formula  system  theory  remark  harmonic band position averaged over modes with intensities as weights [1/cm]
α-cristobalite SiO2(101) with 4.9 single silanols per nm²  band of the O-H stretch of weakly hydrogen-bonded OH bonded to Si (the lower in wavenumber of 2 such; 2 modes per cell) at the reacting site before the step O-H* + SiMe3(OEt) → O-SiMe2(OEt)* + CH4, 1.6 nm² cell  rev-vdW-DF2  such values missed their lab check in r2SCAN+rVV10  3539